Computed values

| formula | space group | system | theory | remark | result | observed |
|---|---|---|---|---|---|---|
| N-decorated O vacancy near the interface of amorphous Al₂O₃ on amorphous In₃GaZn₂O₈ | - | a-In₃GaZn₂O₈ side of interface 2, d = 0.6 Å | DFT-HSE06 | one site in one model | net spin moment (charge state +2) 1 μB; length of the N atom's shortest bond, to O (charge state +2) 1.336 Å; intrinsic atomic orbital (IAO) charge of the N atom (charge state +2) -0.34 e; largest Hirshfeld spin of one atom, on N (charge state +2) 0.61 μB | - |
| calcium difluoride (CaF₂) | Fm3̄m, cubic | pair made of a vacant Ca site and a vacant F site, most stable geometry for each charge state | DFT-HSE06 | the supercell may bias an open shell's anisotropy; not checked against measurements | transition level above the valence band top at a hydrostatic volume change of -1.5% (-1/-2) 8.968 eV; transition level above the valence band top at a hydrostatic volume change of +1.5% (-1/-2) 8.840 eV; transition level above the valence band top at -2% biaxial strain in the (001) plane in the most favourable orientation (-1/-2) 8.975 eV; transition level above the valence band top at +2% biaxial strain in the (001) plane in the most favourable orientation (-1/-2) 8.669 eV; transition level above the valence band top at -1% strain under uniaxial stress along [110] in the most favourable orientation (-1/-2) 8.917 eV; transition level above the valence band top at +1% strain under uniaxial stress along [110] in the most favourable orientation (-1/-2) 8.877 eV | - |
| reaction ring-C6* → chain-C6* on Ni/Si-terminated NiSi(111) | - | chain-C6: a chain of bare carbon atoms, ring-C6: a ring of bare carbon atoms | optB88-vdW//rev-vdW-DF2 | not checked against measurements; the surface itself rearranges | reaction energy (each species adsorbed separately) 0.70 eV | - |
| non-crystalline silicon oxycarbide containing 9 atom % C but no H (simulation cell Si₄₂C₁₀O₆₄) | - | reaction Si-O + NH3 → Si-NH2 + H-O of one molecule with one Si-O bond, local geometry of one site picked for low-energy transition and final states: 1.68 Å bond from the attacked Si (3 O and 1 C ligands) to the leaving O (bound to 2 Si, 125° apart) | r²SCAN on r²SCAN+rVV10 geometries | not checked against measurements; the glass is a bond-switching model | energy of the molecule beside the bond before it reacts (relative to the free gas and the empty glass) -0.64 eV | - |
| cubic gallium monoarsenide | - | Cu interstitial, charge state +1, free-carrier scattering neglected, defect concentration 1 × 10²⁰ cm⁻³ | HSE06 (partly with r²SCAN force constants) + T-matrix and Boltzmann transport | the same calculation in r2SCAN missed its lab check on dopants that give free carriers; the defect's scattering is probably a little low; rough, as it relaxed to another structure than r2SCAN's; that move may be an artifact of one k-point | mean phonon-defect scattering rate (0.5 THz) 0.043 ns⁻¹; mean phonon-defect scattering rate (1 THz) 2.2 ns⁻¹; mean phonon-defect scattering rate (1.5 THz) 190 ns⁻¹; mean phonon-defect scattering rate (2 THz) 58 ns⁻¹; mean phonon-defect scattering rate (3 THz) 58 ns⁻¹; mean phonon-defect scattering rate (4 THz) 7.4 ns⁻¹ | - |
| tmeda adsorbed on Si-terminated NiSi2(111) | - | tmeda: tetramethylethylenediamine | RPBE//rev-vdW-DF2 | the same calculation in rev-vdW-DF2 missed its lab check | adsorption energy (negative if bound) 0.17 eV; formation energy (against CH4(g), NH3(g) and H2(g)) 7.33 eV | - |
| α-cristobalite SiO₂(101) with 4.9 × 10¹⁴ F atoms per cm² | - | ligand transfer F* + GeCl4 → Cl* + GeFCl3, which hands Cl to a top Si atom (originally bonded to 3 O and 1 F), lateral cell area of 1.63 nm² | HSE06-D3(BJ)//r²SCAN+rVV10 | r2SCAN+rVV10 missed its lab check on barriers | activation barrier (from the adsorbed state) 2.17 eV; transition-state energy (relative to the separated reactants) 1.74 eV; reverse barrier (from the adsorbed products) 1.46 eV; overall barrier (largest rise from any state to a later one, desorption included) 2.17 eV | - |
| hcp elemental magnesium | - | - | RPBE | not checked against measurements | electron-phonon coupling constant λ 0.255; transport electron-phonon coupling constant λ_tr (along a) 0.213; transport electron-phonon coupling constant λ_tr (along c) 0.209; logarithmic average phonon energy ω_log 19.8 meV | electron–phonon coupling constant 0.29 (hcp, tunnelling, proximity tunnel effect) |